Computed values

Formula & Space group & Functional & Result \\
\hline
rhombohedral Ce$_2$SnAt$_2$ & R$\bar{3}$m & r²SCAN+rVV10 & electron band mass 0.55 m_e \\
monoclinic Sc$_6$Ge$_2$SiS$_3$ & C2/m & r²SCAN & volume 19.4 Å^3/atom \\
rhombohedral Ba$_2$Sr$_2$Zn$_3$ & R$\bar{3}$m & r²SCAN & reflection dip wavelength λ$_{dip}$ 610 nm; reflectance R(λ$_{dip}$) 51 % \\
trigonal As$_2$Se & P$\bar{3}$m1 & r²SCAN+rVV10 & average atomic basin volume of arsenic from Bader analysis 21.4 Å^3; average atomic basin volume of selenium from Bader analysis 25.8 Å^3 \\
orthorhombic Ca$_2$MnSb$_2$ & Cmc2$_1$ & r²SCAN+rVV10 & minimum Mn–Sb interatomic distance 2.72 Å; minimum Ca–Sb interatomic distance 3.10 Å \\
Y3Au4Ge2 & C2/m & r²SCAN & number of 4d electrons per yttrium atom in filled states 2.0; occupied Y 4d band centre relative to E$_F$ -2.92 eV; number of 5d electrons per gold atom in filled states 9.6; occupied Au 5d band centre relative to E$_F$ -5.12 eV; number of 4s electrons per germanium atom in filled states 1.5; occupied Ge 4s band centre relative to E$_F$ -9.00 eV \\
cubic Sc$_3$Mg$_3$Co & Fd$\bar{3}$m & r²SCAN & net spin moment 0.08 μB/atom \\
rhombohedral Cd$_5$Te$_4$S & R3m & GW (G0W0 from r²SCAN) & calculated band gap E$_g$ 1.37 eV \\
cubic RbAg$_7$Br$_{12}$ & Im$\bar{3}$ & r²SCAN+rVV10 & volume 26.8 Å^3/atom \\
cubic ZrIrSn & F$\bar{4}$3m & r²SCAN & minimum Ir–Sn interatomic distance 2.76 Å; minimum Zr–Ir interatomic distance 2.76 Å \\
rhombohedral Sr$_2$Mg$_3$Au$_6$ & R$\bar{3}$c & r²SCAN & spectral reflectance R(λ) at 450 nm 64 %; spectral reflectance R(λ) at 550 nm 66 %; spectral reflectance R(λ) at 633 nm 66 %; spectral reflectance R(λ) at 650 nm 66 % \\
orthorhombic TiNb$_3$Ga$_4$ & Pmn2$_1$ & r²SCAN & main component V$_{zz}$ of the EFG tensor at Ti 3.96 ×10²¹ V/m²; (V$_{xx}$ − V$_{yy}$)/V$_{zz}$ at the Ti site 0.63; magnitude of C$_Q$(Ti) 23.6 MHz; highest Ti NQR frequency 4.85 MHz \\